r2SCAN molecular dynamics gives the recoil ejection of O from the surface of O-modified Al(111) (4.8 O nm⁻² added to the bare surface) (O atom 0.01 Å below the topmost atom, with 3 O-Al bonds to the surface, 9.763 eV recoil along the outward surface normal, 0.83 nm² cell, 0 K, single trajectory) a gain in potential energy (at 5.07 fs) of 1.25 eV, a gain in potential energy (at 10.79 fs) of 3.71 eV, a gain in potential energy (at 16.62 fs) of 5.49 eV, a gain in potential energy (at 25.4 fs) of 6.59 eV, a gain in potential energy (at 36 fs) of 7.21 eV and a gain in potential energy (at 46.19 fs) of 7.60 eV.